Calculated properties

With HSE06 hybrid DFT, we obtain for the F-Sr pair (F$_{\mathrm{O}}$–Sr$_{\mathrm{Hf}}$) in polar orthorhombic hafnium dioxide [Pca2$_1$, No. 29] (charge 0, spin 1/2, on the O site with 3 Hf at a mean 2.10 Å, about C1 symmetry, nucleus: Hf with 7 O at 2.01 to 2.33 Å, 2.08 Å from the atom with the most spin) (remark: this charge is never the stable one; the electron may be partly the host's own; the isotropic part lacks core polarization) an isotropic hyperfine coupling constant of ¹⁷⁷Hf of -24.5 MHz and an axial part (A∥ − A$_{iso}$)/2 of the ¹⁷⁷Hf hyperfine tensor of -0.96 MHz.